## ordered Sc0.5In0.5N (P2/m)
PBEsol results
static dielectric constant: 45.5

## LiAgSnSbAs (Pmm2)
LDA results
electronic density of states near the Fermi level (within about 0.4 eV): 0.239 states/eV per atom

## Mg2GeSiN4 (Pc), neutral Ge_Si, periodic cell with 32 atoms
HSEsol results
calculated largest Eg near the Fermi energy: 4.539 eV
calculated E_LUMO − E_HOMO: 4.539 eV

## zinc blende InP (F-43m), (1 1 0) surface, 10.5 Å slab
HSE06@PBE results
calculated bandgap energy: 1.66 eV
experimental value: bulk InP (zincblende, F-43m): band gap 1.34 eV (300 K, direct)

## ordered Ga0.4Al0.6Sb (Cm)
PET-MAD-S 1.6 (machine-learned potential) results
cell volume per atom: 29.3 Å3/atom

## NaAuO2 (C2/m), (1 0 0) surface, 8.9 Å slab
LDA results
remark: doubtful: it includes the strain energy of another functional's geometry
surface energy: 0.35 J/m2

## InGaAlN3 (P21), (0 0 1) surface, 14.7 Å slab
rVV10 results
electron affinity (EA): 4.74 eV

## diamond-cubic Ge, (1 1 0) surface, H-terminated 14.3 Å slab
PBE results
electron affinity (EA): 3.94 eV

## CdPbO2 (P21/m)
HSE06@PBE results
calculated bandgap energy: 1.81 eV

## YSc3AlN5 (Cm)
PET-OMAD-S (machine-learned potential) results
cell volume per atom: 11.3 Å3/atom

## SiC (P63/mmc), (10-10) surface, 7.4 Å film
LDA results
electronic density of states near the Fermi level (within about 0.2 eV): 0.401 states/eV per atom

## AuCu3 (P-6m2), Pt_Au, with 11.1% platinum
PBEsol results
cell parameter a: 2.685 Å
lattice parameter c: 8.382 Å
average distance from the impurity site to the 12 nearest atoms: 2.688 Å
per-atom volume change ΔV/V0: -0.614 %

## γ-SnF2 (P41212), (001) surface, 10.2 Å film
LDA results
remark: doubtful: it includes the strain energy of another functional's geometry
surface energy: 0.25 J/m2

## Y2Sc2InN5 (I4/mmm), (1 1 0) surface, 9.5 Å slab
LDA results
calculated bandgap energy: 0.40 eV

## HfTaC2 (R-3m), Sc substituting for Ta, 25% Sc
PBEsol results
electronic density of states near the Fermi level (within about 0.4 eV): 0.211 states/eV per atom

## Mn4Co2CuAuAl8 (Fmmm)
PBEsol results
electronic density of states near the Fermi level (within about 0.4 eV): 0.545 states/eV per atom
spin polarization near EF: -25.20 %
maximum local spin moment: 2.179 μB
ΔH_mix relative to Mn2CoAuAl4 (Pmmm) and Mn2CoCuAl4 (Pmmm): -1.696 meV atom⁻¹

## Cd2ZnSTe2 (Cm), (0 1 0) surface, 8.8 Å slab
PBE0@PBE results
calculated bandgap energy: 3.05 eV

## ordered In0.5Ga0.5N (Pmc21), (0 1 0) surface, 11.7 Å slab
PBEsol results
ionization potential: 5.15 eV

## InScSe3 (P63/mmc)
PBEsol results
calculated minimum direct band gap: 0.146 eV

## B20 MnSi (P213), (0 0 1) surface, 4.5 Å slab
PBE results
electronic density of states near the Fermi level (within about 0.2 eV): 0.643 states/eV per atom
spin polarization near EF: -20.77 %
maximum local spin moment: 2.853 μB

## Be2TeSe (P-4m2)
PBEsol results
highest zone-center phonon frequency of the computed cell: 592.4 cm⁻¹
ΔH_mix relative to BeTe (F-43m) and BeSe (F-43m): 37.66 meV atom⁻¹

## Li5NCl2 (R-3m), C substituting for N, 1 in 4
r²SCAN results
total magnetization of the cell: 1 μB
maximum local spin moment: 0.456 μB

## Sn3Se2Te (P-3m1), (11-20) surface, 8.7 Å slab
HSE06@PBE results
ionization potential: 4.79 eV

## Ba2HfO4 (I4/mmm)
SevenNet-l3i5 (machine-learned potential) results
cell volume per atom: 17.1 Å3/atom